* alpha-bismuth(III) oxide, +1.5% biaxial strain in the (001) plane: DFT (r2SCAN) distance from Bi to its farthest first-shell neighbor 2.833 Å, strain perpendicular to the (001) plane -0.725 %
* GaBiS [C2/m], +0.5% biaxial strain in the (100) plane: HSE06+D3 distance from Bi to its farthest first-shell neighbor 2.973 Å, strain perpendicular to the (100) plane -0.381 %
* bismuth-IV, +3% uniaxial strain along [001]: DFT-PBEsol distance from Bi to its farthest first-shell neighbor 3.662 Å, average transverse strain -1.080 %
* orthorhombic Ba2BiTaO6 [Pmm2, #25], -2% uniaxial strain along [010]: DFT-PBEsol distance from Bi to its farthest first-shell neighbor 2.387 Å, average transverse strain 0.873 %